According to DFT-r2SCAN, Sc2S2Te (space group Immm) (+4.5% biaxial strain in the (100) plane, other dimensions held) has a mean distance to the nearest neighbour of 2.655 Å, a shortest distance from S to its first shell of neighbours of 2.574 Å and a longest distance from S to its first shell of neighbours of 2.701 Å.
According to DFT-PBEsol, ScCo2B2 (space group Fddd) (remark: doubtful: it relaxed to a cell whose proportions differ from the given one's by over 8%) has a lowest optical phonon at the zone centre (negative if imaginary) of -118.1 cm⁻¹.
At the DSH level, Mg3Al2O6 (space group R3m) (on the lattice of Mg3Ga2O6) shows a calculated smallest direct gap of 6.959 eV.
At the DFT (LDA) level, W₂NbTiN₄ (space group Pmm2, No. 25) shows a density of states within about 0.2 eV of the Fermi level of 0.311 states/eV per atom.
At the DFT-HSE06 level, Ag₅ZnHf₆ (space group Cmm2, No. 35) shows a calculated band gap of 0.00 eV.
According to SevenNet-0 (machine-learned potential), CdHg₄S₃Se₂ (space group I4mm, No. 107) has a lowest optical phonon at the zone centre (negative if imaginary) of -73.47 cm⁻¹.
According to PET-OMAD-S+D3(BJ) (machine-learned potential), Al₄InAs₂Sb₃ (space group Cm, No. 8) (uniaxial strain ε = -2% along [010]) has an energy relative to the unstrained cell of 2.364 meV/atom and a uniaxial stress, positive in tension of -1.444 GPa.
According to PET-OMat-S (machine-learned potential), NbCo4Ga (space group F-43m) has a bulk modulus of 198 GPa.
At the vdW-DF-cx level, TaHf₂C₃ (space group I4/mmm, No. 139) shows a density of states within about 0.2 eV of the Fermi level of 0.217 states/eV per atom.
According to WC, VYO₄ (space group P4/nbm, No. 125) (remark: doubtful: it includes the strain energy of another functional's geometry) has an energy relative to the I41/amd structure of 71.66 meV/atom.
According to DFT-r2SCAN, InAuCu₂ (space group P4/mmm, No. 123) (remark: without LO-TO splitting) has a top optical phonon of 186 cm-1.
At the WC level, Ga₂AsN (space group P4̄m2, No. 115) shows a calculated band gap of 0.00 eV.